| crystal | symmetry | case | functional | work function φ [eV] |
|---|---|---|---|---|
| orthorhombic Ta₃AlC | Cmcm, no. 63 | (010) surface plane | PBEsol | 4.38 |
| CaNbO3 | Pnma | (001) surface | r2SCAN+rVV10 | 2.90 |
| Sc3CuGe3 | C2/m | (113) surface | r2SCAN+rVV10 | 4.24 |
| orthorhombic EuMg₂Ag | Cmcm, no. 63 | (010) surface plane | r2SCAN | 2.62 |
| tetragonal MgPd₂Ag | I4/mmm, no. 139 | (116) surface plane | PBEsol | 4.44 |
| monoclinic Ba₁₉In₉N₉ | C2/m, no. 12 | (111̄) surface plane | r2SCAN+rVV10 | 2.34 |
| tetragonal ZrCoBC | P4/nmm, no. 129 | (111) surface plane | r2SCAN | 4.23 |
| triclinic Fe₁₃Ge₂ | P1̄, no. 2 | (023) surface plane | r2SCAN | 4.70 |